DFT results

## Sr-doped monoclinic HfO₂ (P21/c) with Sr on 3.12% of cation sites and charge-compensating vacancies on 1.56% of O sites, clamped to the polar phase's (111) plane at +3% biaxial strain, in its own lowest orientation, one quasi-random Hf31SrO63 cell
r2SCAN+rVV10 results
crystal volume per cation-sublattice site: 33.86 Å^3
average in-plane stress (positive = tensile, negative = compressive): 0.5 GPa

## layered hexagonal (held flat) AlN with Lu on 50% of the cation sites, stress-free, one quasi-random Al24Lu24N48 cell
r2SCAN+rVV10 results
crystal volume per cation-sublattice site: 25.25 Å^3
lattice parameter ratio c/a: 1.271

## polar orthorhombic (Pca21) ZrO₂ with Ge on 6.25% of the cation sites, (001) film at +1% biaxial strain, one quasi-random Zr30Ge2O64 cell, lowest unconstrained path found for polarization reversal in 32 formula units
r2SCAN+rVV10 results
volume per cation site at the transition state: 34.40 Å^3
calculated energy band gap (at the transition state): 4.53 eV

## polar o-ZrO₂ co-doped on the cation sublattice with Gd (6.25%) and Ta (6.25%), stress-free, one quasi-random Zr28Gd2Ta2O64 cell
r2SCAN+rVV10 results
crystal volume per cation-sublattice site: 34.13 Å^3
avg. polar displacement of anions vs. ideal fluorite lattice sites: 0.287 angstrom

## Sb-doped polar orthorhombic ZrO₂ (Pca2₁) with Sb on 12.5% of cation sites and charge-compensating vacancies on 3.12% of O sites, stress-free, one quasi-random Zr28Sb4O62 cell, uniform polarization reversal through the tetragonal structure
r2SCAN+rVV10 results
volume per cation site at the transition state: 34.65 Å^3
calculated energy band gap (at the transition state): 2.57 eV

## wurtzite AlN with Zn on 25% of the cation sites and Si on 25% of the cation sites, stress-free, one quasi-random Al24Zn12Si12N48 cell, uniform polarization reversal through the layered hexagonal structure
r2SCAN+rVV10 results
volume per cation site at the transition state: 19.73 Å^3
c/a ratio at the saddle point: 1.306
calculated energy band gap (at the transition state): 2.13 eV

## Gd-substituted GaN in the layered hexagonal phase, kept flat, with Gd at 16.7% cation-site occupancy, clamped to the wurtzite phase's (0001) plane at +2% biaxial strain, one quasi-random Ga40Gd8N48 cell
r2SCAN+rVV10 results
crystal volume per cation-sublattice site: 24.25 Å^3
lattice parameter ratio c/a: 1.482
average in-plane stress (positive = tensile, negative = compressive): -7.0 GPa

## polar orthorhombic (Pca21) ZrO2 with Ca on 3.12% of the cation sites and compensating vacancies on 1.56% of the O sites, (111) film at +1% biaxial strain, one quasi-random Zr31CaO63 cell
r2SCAN+rVV10 results
crystal volume per cation-sublattice site: 34.45 Å^3
avg. polar displacement of anions vs. ideal fluorite lattice sites: 0.266 angstrom
average in-plane stress (positive = tensile, negative = compressive): 3.3 GPa